Computed values

| compound | space group | case | functional | electron affinity [eV] |
|---|---|---|---|---|
| thortveitite (Sc$_2$Si$_2$O$_7$) | C2/m, No. 12 | (110) slab, 15.4 Å thick film | DFT-PBEsol | 3.20 |